Simulation summary

Heusler TiCu2Al, Ag-for-Al substitution (Ag_Al), 1/8 substitution
functional: HISS
density of states within about 0.4 eV of the Fermi level: 0.267 states/eV per atom

Ni4AuS8 [F-43m], In substituting for Au, 1 in 4
functional: r²SCAN
density of states within about 0.4 eV of the Fermi level: 0.556 states/eV per atom

Ni5Pt3Sn8 [C2/m]
functional: PBEsol
density of states within about 0.4 eV of the Fermi level: 0.421 states/eV per atom
highest zone-centre vibration of the computed cell: 252.9 cm⁻¹
energy of mixing from PtSn and NiSn in the P63/mmc structure: -2.054 meV/atom

NiCu2Sn4 [R-3m]
functional: HSE12s
density of states within about 0.4 eV of the Fermi level: 0.316 states/eV per atom

Sr2PdAg [No. 123]
functional: HSE06
density of states within about 0.4 eV of the Fermi level: 0.433 states/eV per atom

Ba2PdO2F2 [No. 139], Rb-for-Ba substitution (Rb_Ba), 1/10 substitution
functional: BLYP
density of states within about 0.4 eV of the Fermi level: 0.480 states/eV per atom

Y4InSnC2 [P-6m2], neutral Y-on-In antisite, 32-atom cell
functional: PBEsol
density of states within about 0.4 eV of the Fermi level: 0.549 states/eV per atom

ScRhAu2 [No. 139]
functional: HSE06
density of states within about 0.4 eV of the Fermi level: 0.301 states/eV per atom